First-principles data

According to HISS, the (110) facet of Ni₂Co₂GeSi₃ (Fmm2) (4.4 Å thick film) has a density of states N(E) averaged over approximately EF ± 0.2 eV of 0.185 states/eV per atom and a largest local spin magnetic moment μ_spin of 1.694 Bohr magnetons.